When N on Si's site next to interstitial O in diamond cubic Si (space group Fd-3m) (charge 0, C1 symmetry, local vibrational mode: the 2nd highest of 4) is calculated with HSE06 at r²SCAN's lattice, the harmonic wavenumber for a supercell of 64 lattice sites with single-k-point sampling is 763 1/cm.